Calculated properties

Crystal & Space group & System & Method & Work function [eV] \\
\hline
FeB$_4$(010) slab & No. 58 & 7.9 Å film & DFT (PBEsol) & 5.8 \\
Ni$_2$Zn$_2$Ge(10-10) slab & No. 164 & 6.8 Å film & r2SCAN meta-GGA & 4.4 \\
La$_5$Ir$_2$Zn$_5$ & - & (100)-cut slab, about 12 Å thick (on the ordered crystal's own axes), with Sc for the outermost La & SG4 & 3.0 \\
Ni3Sb2As2 & P21/c & (010) surface, 6.4 Å film & HISS & 5.0 \\